When a neutral Zn vacancy in Cd2HgZnSe4 (P-4m2) (32-atom cell) is calculated with HSE (remark: doubtful: the run may have ended in a false, metastable or unconverged electronic or spin state), the computed widest gap near the Fermi level is 1.070 eV.
We ran HSE on the neutral point defect V_In (site 3 of 3) in In4GaAl3P8 (No. 8) (cell size N_atoms = 32) (remark: doubtful: the moment doesn't fit the electron count, so bands are partly filled on this k-mesh) and found that its computed widest gap near the Fermi level is 0.742 eV, its computed gap between filled and empty levels is 0.000 eV, its net spin moment of the cell is 0.505 μB and its largest spin moment on one atom is 0.055 μB.